Relaxed structures from a DFT study of N on C's site next to O on C's site in C (Fd-3m)

They can include metastable forms, forms that only their symmetry keeps from distorting, and reference structures, such as a clean host or a free molecule. Many lattices were held, and may come from another functional. Learned potentials proposed many of the starting structures, and made any amorphous part.

A supercell with the defect (214 C, 1 N and 1 O atoms, net moment 1 μB), relaxed in HSE06:
216
Lattice="0 0 10.6793 0 -10.6793 0 10.6793 0 0" pbc="T T T"
C 4.009 -10.233 0.447
C 0.445 -6.672 0.448
C 4.006 -6.668 0.448
C 7.561 -6.665 0.45
C 2.224 -4.891 0.446
C 5.785 -4.89 0.445
C 9.345 -4.889 0.443
C 0.448 -3.109 0.439
C 4.005 -3.115 0.444
C 7.567 -3.099 0.43
C 2.236 -1.335 0.447
C 5.79 -1.334 0.434
C 9.35 -1.291 0.403
C 0.496 -10.227 0.472
C 7.545 -10.217 0.453
C 2.242 -8.446 0.453
C 5.775 -8.448 0.451
C 9.33 -8.433 0.466
C 3.124 -9.341 1.342
C 10.237 -9.342 1.336
C 1.338 -7.561 1.338
C 4.892 -7.559 1.34
C 3.114 -5.781 1.336
C 6.674 -5.778 1.336
C 10.234 -5.779 1.338
C 1.334 -4.001 1.334
C 4.895 -4.002 1.333
C 8.456 -3.994 1.326
C 3.118 -2.226 1.335
C 6.678 -2.219 1.326
C 10.238 -2.205 1.315
C 4.897 -0.444 1.333
C 8.458 -0.426 1.319
C 6.65 -9.343 1.356
C 8.456 -7.539 1.36
C 1.36 -0.44 1.351
C 2.236 -10.232 2.235
C 5.774 -10.232 2.235
C 9.347 -10.229 2.222
C 0.445 -8.451 2.227
C 4.006 -8.451 2.231
C 7.561 -8.449 2.234
C 2.225 -6.671 2.228
C 5.786 -6.672 2.228
C 9.343 -6.661 2.238
C 0.445 -4.89 2.224
C 4.005 -4.893 2.225
C 7.565 -4.888 2.223
C 2.225 -3.113 2.224
C 5.786 -3.112 2.219
C 9.345 -3.102 2.212
C 0.449 -1.328 2.222
C 4.007 -1.335 2.223
C 7.569 -1.328 2.213
C 1.336 -9.343 3.119
C 4.891 -9.344 3.123
C 8.455 -9.343 3.117
C 3.114 -7.563 3.118
C 6.674 -7.563 3.121
C 10.234 -7.561 3.12
C 1.334 -5.783 3.117
C 4.894 -5.784 3.115
C 8.455 -5.778 3.121
C 3.114 -4.004 3.114
C 6.674 -4.003 3.11
C 10.234 -3.999 3.11
C 1.333 -2.224 3.113
C 4.895 -2.225 3.11
C 8.454 -2.22 3.106
C 3.117 -0.444 3.118
C 6.675 -0.444 3.111
C 10.234 -0.443 3.112
C 0.444 -10.234 4.006
C 4.001 -10.235 4.005
C 7.565 -10.235 4.004
C 2.224 -8.454 4.008
C 5.785 -8.454 4.009
C 9.345 -8.456 4.01
C 0.445 -6.675 4.009
C 4.005 -6.674 4.006
C 7.565 -6.677 4.011
C 2.224 -4.894 4.005
C 5.785 -4.896 4.003
C 9.343 -4.895 4.004
C 0.444 -3.114 4.002
C 4.004 -3.116 4.002
C 7.564 -3.117 3.996
C 2.221 -1.336 4.005
C 5.783 -1.337 3.997
C 9.344 -1.335 4
C 3.116 -9.346 4.894
C 6.674 -9.35 4.896
C 10.234 -9.347 4.899
C 1.334 -7.565 4.898
C 4.895 -7.566 4.897
C 8.456 -7.574 4.905
C 3.114 -5.785 4.895
C 6.674 -5.789 4.896
C 10.234 -5.789 4.9
C 1.332 -4.006 4.893
C 4.893 -4.008 4.892
C 8.453 -4.012 4.887
C 3.111 -2.227 4.891
C 6.671 -2.23 4.884
C 10.23 -2.228 4.892
C 1.33 -0.445 4.897
C 4.887 -0.447 4.884
C 8.452 -0.449 4.891
C 2.23 -10.236 5.78
C 5.769 -10.24 5.769
C 9.343 -10.24 5.789
C 0.448 -8.46 5.79
C 4.005 -8.455 5.784
C 7.567 -8.469 5.8
C 2.225 -6.675 5.786
C 5.786 -6.68 5.787
C 9.345 -6.687 5.797
C 0.444 -4.897 5.786
C 4.004 -4.897 5.783
C 7.564 -4.903 5.783
C 2.221 -3.117 5.782
C 5.782 -3.12 5.779
C 9.339 -3.129 5.77
C 0.435 -1.337 5.792
C 4.002 -1.339 5.777
C 7.555 -1.344 5.769
C 8.448 -2.252 6.647
C 6.641 -0.452 6.643
C 8.458 -9.377 6.699
C 1.351 -9.347 6.667
C 4.894 -9.348 6.671
C 3.118 -7.564 6.674
C 6.678 -7.574 6.68
C 10.238 -7.584 6.694
C 1.333 -5.786 6.675
C 4.895 -5.789 6.674
C 8.455 -5.793 6.679
C 3.111 -4.008 6.672
C 6.671 -4.015 6.669
C 10.23 -4.007 6.672
C 1.331 -2.225 6.674
C 4.886 -2.233 6.666
C 3.119 -0.449 6.669
C 10.218 -0.442 6.689
C 7.536 -10.292 7.549
C 0.479 -10.24 7.556
C 4.006 -10.237 7.561
C 2.236 -8.452 7.564
C 5.79 -8.465 7.565
C 9.35 -8.496 7.608
C 0.449 -6.677 7.571
C 4.007 -6.676 7.564
C 7.569 -6.686 7.571
C 2.222 -4.894 7.563
C 5.783 -4.902 7.562
C 9.344 -4.899 7.564
C 0.435 -3.107 7.562
C 4.002 -3.122 7.56
C 7.555 -3.13 7.555
C 2.235 -1.34 7.559
C 5.767 -1.346 7.553
C 9.286 -1.349 7.55
N 8.269 -0.611 8.288
C 6.641 -2.256 8.447
C 1.362 -0.451 8.448
C 4.891 -0.449 8.45
C 6.679 -9.364 8.461
C 3.124 -9.343 8.453
C 10.354 -9.343 8.476
C 4.897 -7.566 8.455
C 8.458 -7.581 8.473
C 1.36 -7.548 8.459
C 3.117 -5.781 8.455
C 6.675 -5.788 8.456
C 10.234 -5.787 8.456
C 1.33 -4.002 8.454
C 4.888 -4.015 8.452
C 8.452 -4.008 8.45
C 3.119 -2.23 8.451
C 10.218 -2.21 8.458
C 2.243 -10.233 9.345
C 5.78 -10.236 9.342
C 4.009 -8.452 9.345
C 2.236 -6.664 9.346
C 5.774 -6.664 9.347
C 9.347 -6.677 9.349
C 0.444 -4.893 9.344
C 4.001 -4.894 9.343
C 7.565 -4.896 9.343
C 2.23 -3.119 9.342
C 5.769 -3.13 9.338
C 9.343 -3.11 9.339
C 7.536 -1.351 9.287
C 0.479 -1.343 9.339
C 4.006 -1.338 9.342
O 9.731 -10.174 9.404
C 0.497 -8.427 9.351
C 7.545 -8.446 9.361
C 1.369 -9.333 10.246
C 4.894 -9.343 10.236
C 3.124 -7.557 10.238
C 10.237 -7.564 10.237
C 6.65 -7.544 10.236
C 1.336 -5.781 10.236
C 4.891 -5.777 10.234
C 8.455 -5.782 10.236
C 3.116 -4.005 10.233
C 6.674 -4.003 10.229
C 10.234 -4 10.232
C 1.351 -2.232 10.231
C 4.894 -2.228 10.23
C 8.458 -2.2 10.201
C 3.124 -0.446 10.235
C 6.679 -0.438 10.215
C 10.354 -0.423 10.235
C 8.291 -9.185 10.393
